DFT results

tetragonal TaRhPtCu (space group I$\bar{4}$m2) by r2SCAN meta-GGA => G-modulus 101 GPa, elastic modulus (E) 268 GPa, Poisson's ratio 0.33, density ρ 15.6 g/cm^3, bulk modulus (K) 255 GPa, elastic anisotropy (universal index) 1.0